Calculations on the reaction Si-N + H2S → Si-SH + H-N of one molecule with one Si-N bond in hydrogenated amorphous silicon nitride (SiN:H) with 20% H (modelled as Si44N62H26) (at one 1.79 Å bond picked for a low transition state, with the attacked Si bonded to 1 H and 3 N, and the leaving N to 1 H and 2 Si at angles of 119° and 126° to the bond) with transition-state theory on r2SCAN+rVV10 (remark: not checked against measurements; the glass is a bond-switching model; no tunnelling or back reaction) yield a common logarithm of the preexponential factor A in s⁻¹ (T = 25 °C, zero-point contribution included) of 13.6, a log10 rate coefficient (s⁻¹, molecule already at the bond, 400 °C) of 9.8, a common logarithm of the preexponential factor A in s⁻¹ (T = 400 °C, zero-point contribution included) of 13.0, a log10 rate coefficient (s⁻¹, molecule already at the bond, 900 °C) of 11.0 and a common logarithm of the preexponential factor A in s⁻¹ (T = 900 °C, zero-point contribution included) of 12.8. With transition-state theory on r2SCAN+rVV10, we obtain for the reaction Si-CH3 + HCl → Si-Cl + CH4 of one molecule with one Si-CH3 bond in organosilicate glass (SiCOH) with one methyl group to three Si (modelled as Si30C10O55H30) (at one 1.83 Å bond picked as typical, with the attacked Si bonded to 3 O and 1 C, and the leaving C to 3 H and 1 Si at angles of 110°, 110° and 112° to the bond) (remark: not checked against measurements; the glass is a bond-switching model; no tunnelling or back reaction) a common logarithm of the preexponential factor A in s⁻¹ (T = 25 °C, zero-point contribution included) of 13.2, a log10 rate coefficient (s⁻¹, molecule already at the bond, 400 °C) of -0.8, a log10 of the reaction rate per bond in s⁻¹ at 400 °C, in equilibrium with the gas at 1 bar of -7.8, a common logarithm of the preexponential factor A in s⁻¹ (T = 400 °C, zero-point contribution included) of 12.9, a log10 rate coefficient (s⁻¹, molecule already at the bond, 900 °C) of 4.9 and a log10 of the reaction rate per bond in s⁻¹ at 900 °C, in equilibrium with the gas at 1 bar of -2.1. With transition-state theory on r2SCAN+rVV10, we obtain for the reaction Si-H + H2 → Si-H + H2 of one molecule with one Si-H bond in hydrogenated amorphous silicon carbonitride (SiCN:H) with 39% H (modelled as Si36N22C28H54) (at one 1.49 Å bond picked as typical, with the attacked Si bonded to 1 H, 1 N and 2 C, and the leaving H to 1 Si) (remark: not checked against measurements; the glass is a bond-switching model; other bonds change too; no tunnelling or back reaction) a common logarithm of the preexponential factor A in s⁻¹ (T = 25 °C, zero-point contribution included) of 12.8, a log10 rate coefficient (s⁻¹, molecule already at the bond, 400 °C) of -6.0, a log10 of the reaction rate per bond in s⁻¹ at 400 °C, in equilibrium with the gas at 1 bar of -11.9, a common logarithm of the preexponential factor A in s⁻¹ (T = 400 °C, zero-point contribution included) of 12.3, a log10 rate coefficient (s⁻¹, molecule already at the bond, 900 °C) of 1.6 and a log10 of the reaction rate per bond in s⁻¹ at 900 °C, in equilibrium with the gas at 1 bar of -3.9. With transition-state theory on r2SCAN+rVV10, we obtain for the reaction Si-N + H2 → Si-H + H-N of one molecule with one Si-N bond in amorphous SiBCN (hydrogen content 8 at.%, cell composition Si28B24N54C8H10) (one typical site: 1.75 Å bond, attacked Si with 4 N neighbors, leaving N with 1 B and 2 Si neighbors, angles to the bond 109° and 129°) (remark: not checked against measurements; the glass is a bond-switching model; the attacked bond doesn't fully break; no tunnelling or back reaction) a common logarithm of the preexponential factor A in s⁻¹ (T = 25 °C, zero-point contribution included) of 11.9, a common logarithm of the preexponential factor A in s⁻¹ (T = 400 °C, zero-point contribution included) of 11.9 and a common logarithm of the preexponential factor A in s⁻¹ (T = 900 °C, zero-point contribution included) of 11.8. Calculations on the reaction P-O + H2 → P-H + H-O of one molecule with one P-O bond in Si32P4O74 model of phosphosilicate glass with one phosphorus atom per eight silicon atoms (single site picked for low TS energy, d(P–O) = 1.58 Å, attacked P coordination 4 O, leaving O coordination 1 P + 1 Si, ∠P–O–Si = 143°) with transition-state theory on r2SCAN+rVV10 (remark: not checked against measurements; the glass is a bond-switching model; the highest of 2 saddles; the H passes by way of another atom; a higher saddle may lie on the way; no tunnelling or back reaction) yield a common logarithm of the preexponential factor A in s⁻¹ (T = 900 °C, zero-point contribution included) of 11.3. Calculations on the reaction Si-C + H2O → Si-OH + H-C of one molecule with one Si-C bond in a-SiC:H (42 at.% H, Si40C44H60) (single typical site, bond length 1.86 Å, target Si coordination: 1 H and 3 C, leaving C coordination: 4 Si, angles to the bond at C: 95°, 104°, 109°) with transition-state theory on r2SCAN+rVV10 (remark: not checked against measurements; the glass is a bond-switching model; no tunnelling or back reaction) yield a common logarithm of the preexponential factor A in s⁻¹ (T = 25 °C, zero-point contribution included) of 13.7, a log10 rate coefficient (s⁻¹, molecule already at the bond, 400 °C) of -7.1, a log10 of the reaction rate per bond in s⁻¹ at 400 °C, in equilibrium with the gas at 1 bar of -12.5, a common logarithm of the preexponential factor A in s⁻¹ (T = 400 °C, zero-point contribution included) of 12.6, a log10 rate coefficient (s⁻¹, molecule already at the bond, 900 °C) of 1.0 and a log10 of the reaction rate per bond in s⁻¹ at 900 °C, in equilibrium with the gas at 1 bar of -4.9. With transition-state theory on r2SCAN+rVV10, we obtain for the reaction Si-CH3 + H2 → Si-H + CH4 of one molecule with one Si-CH3 bond in porous low-k organosilicate glass (SiCOH) with two methyl groups per three Si atoms (simulated as Si27C18O45H54) (one typical bond, r = 1.84 Å, θ(Si–C–X) = 111°/111°/112°, nearest neighbors of attacked Si: 3 O and 1 C, of leaving C: 3 H and 1 Si) (remark: not checked against measurements; the glass is a bond-switching model; other bonds change too; no tunnelling or back reaction) a common logarithm of the preexponential factor A in s⁻¹ (T = 25 °C, zero-point contribution included) of 8.3, a log10 rate coefficient (s⁻¹, molecule already at the bond, 400 °C) of -13.8, a log10 of the reaction rate per bond in s⁻¹ at 400 °C, in equilibrium with the gas at 1 bar of -15.9, a common logarithm of the preexponential factor A in s⁻¹ (T = 400 °C, zero-point contribution included) of 8.4, a log10 rate coefficient (s⁻¹, molecule already at the bond, 900 °C) of -4.5 and a log10 of the reaction rate per bond in s⁻¹ at 900 °C, in equilibrium with the gas at 1 bar of -6.3. Calculations on the reaction Si-O + H2O → Si-OH + H-O of one molecule with one Si-O bond in BPSG with an atomic ratio B:P:Si = 3:2:14 (modeled as Si28B6P4O75) (at a typical Si–O–Si linkage of 128°, breaking bond 1.64 Å, target Si bonded to 4 O, leaving O to 2 Si) with transition-state theory on r2SCAN+rVV10 (remark: not checked against measurements; the glass is a bond-switching model; a higher saddle may lie on the way; no tunnelling or back reaction) yield a common logarithm of the preexponential factor A in s⁻¹ (T = 900 °C, zero-point contribution included) of 11.9. With transition-state theory on r2SCAN+rVV10, we obtain for the reaction Si-O + HF → Si-F + H-O of one molecule with one Si-O bond in amorphous SiO2 (at one 1.63 Å bond picked as typical, with the attacked Si bonded to 4 O, and the leaving O to 2 Si at an angle of 126° to the bond) (remark: not checked against measurements; a learned potential made the glass; the highest of 2 saddles; no tunnelling or back reaction) a common logarithm of the preexponential factor A in s⁻¹ (T = 25 °C, zero-point contribution included) of 12.9, a log10 rate coefficient (s⁻¹, molecule already at the bond, 400 °C) of 1.6, a log10 of the reaction rate per bond in s⁻¹ at 400 °C, in equilibrium with the gas at 1 bar of -1.8, a common logarithm of the preexponential factor A in s⁻¹ (T = 400 °C, zero-point contribution included) of 12.2, a log10 rate coefficient (s⁻¹, molecule already at the bond, 900 °C) of 5.9 and a log10 of the reaction rate per bond in s⁻¹ at 900 °C, in equilibrium with the gas at 1 bar of 1.3. Calculations on the reaction Si-O + NH3 → Si-NH2 + H-O of one molecule with one Si-O bond in OSG network (SiCOH) of composition Si32C16O48H32 whose bridging units are 25% CH2 (at a typical Si–O–Si linkage of 144°, breaking bond 1.62 Å, target Si bonded to 4 O, leaving O to 2 Si) with transition-state theory on r2SCAN+rVV10 (remark: not checked against measurements; the glass is a bond-switching model; no tunnelling or back reaction) yield a common logarithm of the preexponential factor A in s⁻¹ (T = 25 °C, zero-point contribution included) of 11.9, a log10 rate coefficient (s⁻¹, molecule already at the bond, 400 °C) of -4.1, a log10 of the reaction rate per bond in s⁻¹ at 400 °C, in equilibrium with the gas at 1 bar of -9.9, a common logarithm of the preexponential factor A in s⁻¹ (T = 400 °C, zero-point contribution included) of 11.3, a log10 rate coefficient (s⁻¹, molecule already at the bond, 900 °C) of 2.3 and a log10 of the reaction rate per bond in s⁻¹ at 900 °C, in equilibrium with the gas at 1 bar of -3.5. Calculations on the reaction Si-O + H2 → Si-H + H-O of one molecule with one Si-O bond in Si36F8O68 model of FSG (SiOF) containing 7 atom % F (at a typical Si–O–Si linkage of 150°, breaking bond 1.62 Å, target Si bonded to 4 O, leaving O to 2 Si) with transition-state theory on r2SCAN+rVV10 (remark: not checked against measurements; the glass is a bond-switching model; no tunnelling or back reaction) yield a common logarithm of the preexponential factor A in s⁻¹ (T = 900 °C, zero-point contribution included) of 8.6. With transition-state theory on r2SCAN+rVV10, we obtain for the reaction Si-N + HCl → Si-Cl + H-N of one molecule with one Si-N bond in amorphous SiOCN (hydrogen content 11 at.%, cell composition Si40O40N18C10H14) (single bond of length 1.72 Å chosen for a low saddle-point energy, nearest neighbours 1 O and 3 N for the attacked Si, 1 H and 2 Si for the leaving N, angles to the bond at the latter 116° and 116°) (remark: not checked against measurements; the glass is a bond-switching model; the highest of 2 saddles; the attacked bond doesn't fully break; no tunnelling or back reaction) a common logarithm of the preexponential factor A in s⁻¹ (T = 900 °C, zero-point contribution included) of 13.0.